formula & system & theory & remark & result \\
\hline
thermal ALD of MoSi2 on Si-terminated hexagonal MoSi2(10-11) from Mo(C6H6)2, then Si2H6 & doses: 10 Pa for 2 s then 100 Pa for 10 s, with 5 s purges & a mean-field microkinetic model on rev-vdW-DF2 (worse than guessing on published processes) & this model missed its lab check; the model has no sink for the precursor's carbon, so any that stays limits growth; no growth of MoSi2, with solid SiC favoured; that may be false, as this functional puts deposition too far uphill; the lack of growth may be false, as a ligand can't leave in the model & net per-cycle Mo growth at 200 °C 0.00 atoms/nm²; net per-cycle Si growth at 200 °C 0.00 atoms/nm² \\
Mo(C$_{6}$H$_{6}$)$_{2}$/CH$_{3}$OH thermal ALD process for Mo on Mo(321) & doses: 10 Pa for 2 s then 100 Pa for 10 s, with 5 s purges & a mean-field microkinetic model on RPBE//rev-vdW-DF2 (worse than guessing on published processes) & this model missed its lab check; every site acts as a step edge in the model; the precursor already loosens a ligand as it lands; the model has no sink for the precursor's carbon, so any that stays limits growth; saturation is unsure, as dense layers rebuild the surface; no growth of Mo, with solid C favoured; that may be false, as this functional puts deposition too far uphill & net per-cycle Mo growth at 200 °C 0.00 atoms/nm² \\
thermal MoI$_{4}$/(CH$_{3}$)$_{3}$CNH$_{2}$ ALD of Mo$_{2}$N on β-Mo$_{2}$N(001) with Mo/N termination & doses: 10 Pa for 2 s then 100 Pa for 10 s, with 5 s purges & a mean-field microkinetic model on RPBE//rev-vdW-DF2 (worse than guessing on published processes) & this model missed its lab check; the model lacks some of a nitride's states, so a lack of growth may be false; growth from the precursor alone may be false; unlimited, CVD-like growth from an endless supply of gas, off the film's composition; not yet steady & net per-cycle Mo growth at 300 °C 0.23 atoms/nm²; net per-cycle N growth at 300 °C 0.00 atoms/nm² \\
thermal ALD cycle MoI$_{4}$ → purge → SiH$_{3}$Cl → purge for Mo$_{5}$Si$_{3}$ on the Si-terminated (110) surface of Mo$_{5}$Si$_{3}$ & doses: 10 Pa for 2 s then 100 Pa for 10 s, with 5 s purges & a mean-field microkinetic model on rev-vdW-DF2 (worse than guessing on published processes) & this model missed its lab check; growth from the precursor alone may be false; some by-products' volatility is assumed; no growth of Mo5Si3; that may be false, as this functional puts deposition too far uphill & net per-cycle Mo growth at 100 °C 0.00 atoms/nm²; net per-cycle Si growth at 100 °C 0.00 atoms/nm²; net per-cycle Mo growth at 200 °C 0.00 atoms/nm²; net per-cycle Si growth at 200 °C 0.00 atoms/nm²; net per-cycle Mo growth at 300 °C 0.00 atoms/nm²; net per-cycle Si growth at 300 °C 0.00 atoms/nm² \\